Calculated properties

HSE06+D3(BJ) predicts that monoclinic vanadium tin platinum selenide V2SnPt2Se10 in Cm has a maximum atom-resolved spin moment of 1.687 Bohr magnetons.
BEEF-vdW gives cubic francium palladium bromide Fr2PdBr6 in Fm-3m (remark: doubtful: it includes the strain energy of another functional's geometry) a ΔE_f of -1.17 eV/atom.
DFT-PBEsol predicts that a (101) thin film of intermetallic Ti4PtZn (roughly 9 Å in thickness, outermost Ti sites occupied by Hf) has an electron work function of 3.24 eV.
DFT-PBEsol gives a Mn_Ni center (next to 4 Fe and 8 Ni) in tetragonal intermetallic Fe3Pt2Ni7 in P4/mmm (1/28 substitution) a substitution energy of 0.45 eV.
DFT-HSE06 gives the (010) surface plane of monoclinic AgOF in C2/m (4.8 Å thin film) a calculated minimum vertical band gap of 0.894 eV.
DFT-PBEsol predicts that a neutral V_Ta center (3-fold site) in rhombohedral hafnium tantalum carbide Hf2Ta2C3 in R3m (28-atom cell, μ_i = μ_i(pure element)) has a formation energy E_f of 4.44 eV.
DFT-PBEsol predicts that the (100) surface plane of orthorhombic niobium cobalt phosphide NbCoP in Pnma (12.1 Å thin film) has an electron work function of 4.79 eV.
DFT-r2SCAN gives a Bi-for-Ir substitution in TaIrSi in #62 (on 1 of 8 sublattice sites) a density of states within about 0.4 eV of the Fermi energy of 0.397 states/eV per atom.
DFT-HSE06 predicts that tetragonal potassium sodium vanadium selenide KNa2VSe4 in I-42m has a calculated E_g of 1.92 eV.
DFT-PBEsol predicts that a (110) thin film of intermetallic WIr2Al (roughly 10 Å in thickness, outermost Al sites occupied by Ni) has an electron work function of 5.09 eV.
DFT-HSE06 gives V substituting for Al in Ti2AlC MAX phase in P63/mmc (1 in 8) a density of states within about 0.4 eV of the Fermi energy of 0.336 states/eV per atom, a spin polarization P close to the Fermi level of 4.93 %, a total magnetic moment per cell of 1.761 Bohr magnetons and a maximum atom-resolved spin moment of 2.333 Bohr magnetons.
r2SCAN+rVV10 gives the (010) surface of Ti4Fe2As3 in Amm2 (5.5 Å film) (remark: doubtful) an electron work function of 3.91 eV.
DFT-HSE06 gives a neutral Ni_Fe center (next to 3 Co, 4 Fe, 3 Ni and 2 Pd) in monoclinic intermetallic Fe6Co2PdNi3 in P2/m (periodic cell with 24 atoms) a maximum atom-resolved spin moment of 3.349 Bohr magnetons.
r2SCAN+rVV10 predicts that a Sb_V center (next to 3 S and 3 Se) in triclinic V2Pt2S3Se5 in P1 (1/4 substitution) has a substitution energy of 2.23 eV.
DFT-HSE06 predicts that a (110) film of Y8RuCu2 (about 10 Å thick (on the ordered crystal's own axes), with Gd for the outermost Y) has a calculated E_g of 0.00 eV.
DFT-HSE06 gives a Ga_Sc center in rhombohedral Sc6TeO12 in R-3 (1/12 substitution) an a of 9.233 Å, a lattice parameter c of 8.686 Å, a mean distance between the dopant and its 6 nearest neighbours of 2.078 Å and a relative change in volume per atom of -0.605 %.